Simulation summary

According to r2SCAN, O-site N adjacent to O-site N (N(O)–N(O)) in α-quartz GeO2 in P3121, trigonal (charge +1, C1 symmetry, atom: the other of the defect's two N, with 1 N and 2 Ge as neighbours) has a highest local vibrational mode (LVM) frequency with only this atom allowed to move of 856 cm⁻¹, an Einstein-oscillator wavenumber ν̃_E for one atom vibrating along its second-stiffest axis in an otherwise rigid lattice of 693 cm⁻¹ and an Einstein wavenumber along the softest principal axis (all other atoms fixed) of 328 cm⁻¹.
At the HSE06 at r2SCAN's lattice level, Al-site Si adjacent to Al-site Mg (Si(Al)–Mg(Al)) in wurtzite AlN (charge +1, C1 symmetry, atom: the defect's Si, with 4 N as neighbours) shows a highest local vibrational mode (LVM) frequency with only this atom allowed to move of 588 cm⁻¹.
At the RPBE at r2SCAN's lattice level, Si-site Sc adjacent to C-site F (Sc(Si)–F(C)) in 4H-SiC (4H polytype, charge +1, Cs symmetry, atom: the defect's F, with 2 Si and 1 Sc as neighbours) shows a highest local vibrational mode (LVM) frequency with only this atom allowed to move of 398 cm⁻¹.
According to r2SCAN, O-site N adjacent to Zr-site Mg (N(O)–Mg(Zr)) in m-ZrO2 (charge +2, at a 3-fold site of O, C1 symmetry, atom: the defect's N, with 2 O, 1 Mg and 1 Zr as neighbours) has a highest local vibrational mode (LVM) frequency with only this atom allowed to move of 909 cm⁻¹, an Einstein-oscillator wavenumber ν̃_E for one atom vibrating along its second-stiffest axis in an otherwise rigid lattice of 703 cm⁻¹ and an Einstein wavenumber along the softest principal axis (all other atoms fixed) of 372 cm⁻¹.
According to HSE06 at r2SCAN's lattice, B-site Mg adjacent to B-site C (Mg(B)–C(B)) in zinc-blende BN (charge 0, Cs symmetry, atom: the defect's C, with 4 N as neighbours) has a highest local vibrational mode (LVM) frequency with only this atom allowed to move of 1049 cm⁻¹.
At the r2SCAN level, In-site Mo adjacent to In-site Al (Mo(In)–Al(In)) in cubic In2O3 (charge +3, C1 symmetry, atom: the defect's Al, with 5 O as neighbours) (remark: the structure may be metastable in r2SCAN; further local modes may be missing) shows a highest local vibrational mode (LVM) frequency with only this atom allowed to move of 400 cm⁻¹, an Einstein-oscillator wavenumber ν̃_E for one atom vibrating along its second-stiffest axis in an otherwise rigid lattice of 383 cm⁻¹ and an Einstein wavenumber along the softest principal axis (all other atoms fixed) of 335 cm⁻¹.
According to HSE06 at r2SCAN's lattice, the Li interstitial adjacent to a substitutional Ga atom (Li(i)–Ga(Si)) in diamond cubic Si in Fd-3m, cubic (charge 0, C3v symmetry, atom: the defect's Li, with 1 Ga and 9 Si as neighbours) has a highest single-atom vibrational wavenumber in a 64-site cell with one k-point and all other atoms frozen of 419 cm⁻¹.
At the r2SCAN level, S-site Se adjacent to S-site O (Se(S)–O(S)) in 2H-MoS2 (2H polytype, at the measured lattice, charge 0, C1 symmetry, atom: the defect's O, with 3 Mo as neighbours) shows a highest local vibrational mode (LVM) frequency with only this atom allowed to move of 523 cm⁻¹, an Einstein-oscillator wavenumber ν̃_E for one atom vibrating along its second-stiffest axis in an otherwise rigid lattice of 473 cm⁻¹ and an Einstein wavenumber along the softest principal axis (all other atoms fixed) of 463 cm⁻¹.
At the r2SCAN level, Zn-site Cu adjacent to Zn-site Al (Cu(Zn)–Al(Zn)) in zincite (ZnO) (charge +1, Cs symmetry, atom: the defect's Al, with 4 O as neighbours) shows a highest local vibrational mode (LVM) frequency with only this atom allowed to move of 509 cm⁻¹, an Einstein-oscillator wavenumber ν̃_E for one atom vibrating along its second-stiffest axis in an otherwise rigid lattice of 500 cm⁻¹ and an Einstein wavenumber along the softest principal axis (all other atoms fixed) of 497 cm⁻¹.
According to r2SCAN, a vacancy of W next to interstitial H in 2H-WS2 in P63/mmc (2H polytype, at the measured lattice, charge -1, Cs symmetry, atom: the defect's H, with 1 S as neighbours) (remark: the ground state's spin is unsure) has a highest local vibrational mode (LVM) frequency with only this atom allowed to move of 2531 cm⁻¹, an Einstein-oscillator wavenumber ν̃_E for one atom vibrating along its second-stiffest axis in an otherwise rigid lattice of 698 cm⁻¹ and an Einstein wavenumber along the softest principal axis (all other atoms fixed) of 674 cm⁻¹.